Simulation summary

Calculations on a Si dangling bond (backed by three Si) with added NH2 near the interface of SiO2 on Si0.75Ge0.25(001) strained to Si (0.8 Å into the Si0.75Ge0.25 from interface 2) with HSE (remark: one site in one model; the site was built around H, so may be tight; a lower structure may be missing; its depth differs with its charge; not checked against measurements) yield a NH$_2$ binding energy (positive = bound) vs. the free radical, charge state 0 before and after of 3.43 eV, a NH$_2$ dissociation energy to the free NH$_2$ radical, Fermi level at the valence-band edge of Si$_{0.75}$Ge$_{0.25}$ of 3.43 eV, an energy released on binding a free NH$_2$ radical, Fermi level at the middle of the Si$_{0.75}$Ge$_{0.25}$ band gap of 3.43 eV and a binding energy of NH$_2$ (positive for bound) referenced to the free NH$_2$ radical, E$_F$ at the conduction-band minimum of Si$_{0.75}$Ge$_{0.25}$ of 3.20 eV.